When tetragonal Fr2MoOCl5 [I4mm, No. 107] is calculated with r2SCAN+U+rVV10 shifted to the HSE06 gap, the refractive index in the long-wavelength limit is 1.86, the high-frequency dielectric constant ε_∞ is 3.45, the real part of the complex refractive index at 589 nm is 1.91, the birefringence Δn at long wavelengths is 0.027, the birefringence (λ = 589 nm) is 0.030 and the Abbe value is 18. We ran r2SCAN meta-GGA on Pd2Zn5 [C2/c] and found that its plasma energy is 6.49 eV, its r.m.s. Fermi speed is 8.93 ×10⁵ m/s, its ρ_0λ product is 11.1 ×10⁻¹⁶ Ω m², its min. plasma freq. is 5.76 eV, its ω_p,max is 6.88 eV and its figure of merit ρλ along the optimal transport axis is 10.1 ×10⁻¹⁶ Ω m². When Nb2Fe3Pt4 [C2/m] is calculated with r2SCAN meta-GGA, the minimum iron–platinum bond distance d_min is 2.68 angstrom and the minimum niobium–platinum bond distance d_min is 2.73 angstrom. When orthorhombic KCuZrSe3 [Cmcm, No. 63] is calculated with r2SCAN meta-GGA, the K-site V_zz is -0.78 ×10²¹ V/m², the potassium electric field gradient (EFG) asymmetry parameter is 0.61, the K NQCC (absolute value) is 1.14 MHz, the highest nuclear quadrupole resonance frequency of potassium is 0.607 MHz, the Cu-site V_zz is 0.98 ×10²¹ V/m² and the copper electric field gradient (EFG) asymmetry parameter is 0.10.